Simulation summary

- Cu4MnSe4 [I-42m], neutral Mn vacancy, 36-atom cell, from the pure elements: r2SCAN+rVV10 (remark: doubtful: it includes the strain energy of another functional's geometry) defect formation energy 1.83 eV
- ScTiMn4 [F-43m], neutral Sc vacancy, 24-atom cell, from the pure elements: DFT-r2SCAN (remark: doubtful) defect formation energy 3.46 eV